First-principles data

Crystal	Method	Remark	Result
one V adatom on Stone-Wales-defective free-standing graphene	rev-vdW-DF2 on r2SCAN+rVV10 geometries	not checked against measurements; assumes that the spin changes freely	penetration barrier through the sheet from the landing site 2.70 eV
Cr (single atom) / free-standing 1L h-BN with one V_N	HSE06+rVV10 on r2SCAN+rVV10 geometries	not checked against measurements	E_b(top→bottom) through the sheet, referenced to the landing site 2.71 eV; ΔE‡ for upward passage through the sheet, relative to the landing site on the lower face 2.71 eV
one C atom on free-standing monolayer h-BN with a divacancy	r2SCAN+rVV10	r2SCAN+rVV10 missed the one such barrier measured; only between two bound sites, not for getting free; the top is a crossing of two spin states, not a saddle	penetration barrier through the sheet from the landing site 0.70 eV
free-standing h-BN monolayer with one six-membered ring removed, plus one Ti adatom	r2SCAN+rVV10	not checked against measurements; the atom falls into the opening, which then holds it; leaving the opening costs more	penetration barrier through the sheet from the landing site 0.00 eV